Calculated properties

An N atom (in C4H13N2OZr; bonded to 2 C and Zr; accepting an H bond from O; one of 2 alike) of the adsorbed product of the step O-Zr(NMe2)3* + H2O → O-Zr(NMe2)2(OH)* + HNMe2 (earlier: Zr(NMe2)4 binds at O-H and loses NMe2 as HNMe2) on α-cristobalite SiO2(101) surface with 4.9 single silanol groups per nm² (adsorbed at an areal density of 0.61/nm²) was studied in r2SCAN ΔSCF on r2SCAN+rVV10 geometries (remark: not checked against measurements; the product may have lower forms), where its core-level N 1s binding-energy shift (relative to N bonded to 2 C and Zr in gaseous Zr(NMe2)4) equals 0.57 eV, its initial-state part of the N 1s shift (relative to N bonded to 2 C and Zr in gaseous Zr(NMe2)4) equals 1.12 eV and its final-state (screening) part of the N 1s shift (relative to N bonded to 2 C and Zr in gaseous Zr(NMe2)4) equals -0.55 eV. the reaction SiH4* → SiH3* + H* on Ru(10-11) was studied in RPBE//rev-vdW-DF2 (remark: not checked against measurements), where its reaction energy (each species adsorbed separately) equals -0.90 eV. A surface Ru atom (bonded to 6 Al and 4 Ru, and to N of the adsorbate; 0.1 Å above the adsorbate-free surface's top heavy atom; one of 2 alike) beside adsorbed atomic N on clean RuAl(110) surface (adsorbed at an areal density of 1.00/nm²) was studied in r2SCAN on r2SCAN+rVV10 geometries, where its Bader charge of Ru (ground state) equals -1.01 e and its Bader charge of Ru (with the core hole, counting its charge) equals -1.00 e. Within r2SCAN with semicore states, an In atom (bonded to 5 O at 2.11 to 2.18 Å) in amorphous InGaZnO4 of low density (5.53 g/cm³) (defect-free, quenched sample 8) (remark: such values missed their lab check, which had only other elements; a learned potential made the glass) is found to have a quadrupole coupling C_Q of ¹¹⁵In of 269 MHz. A C atom (bonded to 3 H and C) of intact adsorbed Si(nPr)Cl3 on (-111)-oriented monoclinic HfO2 after surface hydroxylation (2.3 × 10¹⁴ terminal and 2.3 × 10¹⁴ bridging OH groups/cm²) (adsorbed at an areal density of 0.76/nm²) was studied in r2SCAN ΔSCF on r2SCAN+rVV10 geometries (remark: its lab check passed, but had no case like this; at best metastable, as a reacted form is lower), where its core-level C 1s binding energy (from the vacuum level of the adsorbate-free surface, calibrated to one measured line) equals 289.92 eV. a free-standing (001) film of 6 cation layers cut from β (C2/m) Ga2O3 (indexed on a 12.2 × 3.0 × 5.8 Å cell, 2×1 cell, with 4 HF taken up on each face per 37 Å² cell) was studied in PBEsol on r2SCAN+rVV10 geometries (remark: not checked against measurements), where its surface energy (mean of both faces, relative to the crystal and free HF at 0 K) equals -0.96 J/m2, its energy relative to the bulk β (C2/m) phase and free HF at 0 K equals -185.4 meV per cation and its energy change from the bare film (per HF taken up, negative if favorable) equals -1.380 eV. The C interstitial adjacent to substitutional Al in Si (charge -1, Cs symmetry, local vibrational mode: the 2nd highest of 3) was studied in DFT-r2SCAN, where its share of the mode's kinetic energy (on the defect's C) equals 0.70, its share of the mode's kinetic energy (on a Si 1.75 Å from the defect's C) equals 0.20, its share of the mode's kinetic energy (on a Si 1.80 Å from the defect's C) equals 0.07 and its angle of the motion from a ⟨111⟩ direction (for the defect's C) equals 27 degrees. Within r2SCAN+rVV10, initially bare (110)-oriented rutile TiO2 after replacement of 1.7 × 10¹⁴ O atoms/cm² with 2 F per atom removed (1.15 nm² surface cell) (remark: a rebuilt layer, which a real surface needn't reach; sensitive to the slab's thickness) is found to have a number of broken back bonds in the cell of 2. Within ωB97M(2) with measured sublimation enthalpies, the reaction MoH2Cp2(g) + 5/6 (CH3)3CNH2(g) → Mo(s) + 7/3 cyclo[CH2CH2CH2CHCH](g) + 5/6 CH3CN(g) (remark: the same calculation in ωB97M-V missed its lab check) is found to have a reaction enthalpy at 298 K of -0.02 eV. Within rev-vdW-DF2, Nb(110) with one Nb atom 4.6 Å below the surface replaced by Ga (remark: this method missed its lab check on pure metals) is found to have a substitution energy (Ga taken from gaseous GaH3 minus 3/2 H2, Nb returned to solid Nb) of -2.21 eV. Within RPBE//rev-vdW-DF2, the surface reaction Rh(CH2CHCH2)2(ads) + O(ads) → Rh(CH2CHCH2)(ads) + CH2CHCH2O(ads) on Rh(111) (remark: this method puts whole depositions too far uphill) is found to have a reaction energy (each species adsorbed separately) of 0.27 eV. Within PBEsol + Landauer transport, Ag at the Σ11 STGB (boundary plane (113), tilt axis [1-10]) in fcc Ir (solute in place of Ir, solute density per area 2.72 nm⁻²) (remark: the same calculation in r2SCAN missed its lab check on pure metals' clean boundaries; may not be converged) is found to have a specific resistance added to the clean boundary's of 0.19 fΩ m², a specific resistance of 0.468 fΩ m², a mean electron reflection probability of 49.0 % and a Landauer conductance per area of 1.046 ×10¹⁵ S/m². Within ωB97X-D3(BJ), gaseous HfCl3(OH) (name: trichloro(hydroxo)hafnium) is found to have a Hf-Cl distance (center to ligand) of 2.334 Å, a Hf-O distance of 1.886 Å, a Cl-Hf-Cl angle of 110 degrees and a Cl-Hf-O angle of 109 degrees. B on As's site in zinc-blende GaAs [F-43m] (charge 0, C3v symmetry) was studied in DFT-r2SCAN, where its mean distance from B to 3 Ga neighbours (for the defect's B, 64-site cell, one k-point) equals 2.087 Å and its net spin moment equals 0 μB. the gas-phase dissociative ionization e⁻ + SiH3(hfac) → SiH2(hfac) + H⁺ + 2 e⁻ (hfac: hexafluoroacetylacetonato) was studied in r2SCAN-D4//ωB97X-D3(BJ) (remark: not checked against measurements), where its thermochemical threshold energy at 0 K equals 15.12 eV. Within DFT-r2SCAN, an In atom (bonded to 4 O; to 5 O without the defect; 2.32 Å from the defect) at an O vacancy (charge +2; the missing O was bonded to 1 In, 1 Ga and 2 Zn; nearest metals Zn at 1.7 Å, In at 2.3 Å, Ga at 2.5 Å, Zn at 3.1 Å and Zn at 3.3 Å) in amorphous In-Ga-Zn oxide (In:Ga:Zn = 1:1:2) (remark: not checked against measurements; a learned potential made the glass; includes a lasting rearrangement of the glass; without the cell's charged background, about 0.2 eV higher per unit of positive charge; with the core hole its sign may differ) is found to have an initial-state In 1s binding-energy shift (relative to its element's mean in the defect-free film) of 0.59 eV and an initial-state In 1s binding-energy shift (relative to the same atom without the defect) of 0.68 eV. Within ωB97M-V//ωB97X-D3(BJ), gaseous H2CN (name: methaniminyl radical) is found to have an adiabatic electron affinity of 0.49 eV.